| compound | space group | method | result |
|---|---|---|---|
| Cd3Zn2TeSe4 | C2 | at 0 K, r2SCAN+rVV10 | largest linear electro-optic coefficient at constant strain 4.24 pm/V; clamped n³r along the optimal direction 75.6 pm/V; max. n³r^S/ε (ε parallel to the field) 7.51 pm/V |
| MgGeP2 | I-42d | at 0 K, r2SCAN | largest linear electro-optic coefficient at constant strain 3.54 pm/V; best-direction ratio of clamped n³r to the dielectric constant along the field 8.10 pm/V; maximum clamped electro-optic figure of merit n³r 85.8 pm/V |
| Ag2CdGeS4 | Pmn21 | at 0 K, r2SCAN+rVV10 | largest linear electro-optic coefficient at constant strain 4.02 pm/V; clamped n³r along the optimal direction 67.4 pm/V; max. n³r^S/ε (ε parallel to the field) 7.21 pm/V |
| monoclinic Au2S3 | C2, monoclinic | at 0 K, r2SCAN+rVV10 | largest linear electro-optic coefficient at constant strain 6.57 pm/V; maximum clamped electro-optic figure of merit n³r 134.3 pm/V; best-direction ratio of clamped n³r to the dielectric constant along the field 16.80 pm/V |
| tetragonal ordered CuIn0.5Al0.5S2 | I-4, tetragonal | at 0 K, r2SCAN | largest linear electro-optic coefficient at constant strain 1.80 pm/V; max. n³r^S/ε (ε parallel to the field) 3.51 pm/V; clamped n³r along the optimal direction 32.7 pm/V |
| monoclinic B4C | Cm, monoclinic | at 0 K, r2SCAN | largest linear electro-optic coefficient at constant strain 0.23 pm/V; best-direction ratio of clamped n³r to the dielectric constant along the field 0.549 pm/V; maximum clamped electro-optic figure of merit n³r 4.0 pm/V |
| monoclinic N2S3O | Cc, monoclinic | at 0 K, r2SCAN+rVV10 | largest linear electro-optic coefficient at constant strain 9.36 pm/V; maximum clamped electro-optic figure of merit n³r 48.3 pm/V; best-direction ratio of clamped n³r to the dielectric constant along the field 13.25 pm/V |